{"compound": "one calcium atom on free-standing monolayer 1H-WS2 with oxygen in place of one sulfur of the upper face", "system": "binding site reached from above the sheet", "method": "r2SCAN+rVV10", "remark": "the spin state depends on the k-mesh", "Hirshfeld moment of Ca [μB]": 0.48, "net spin moment [μB]": 2}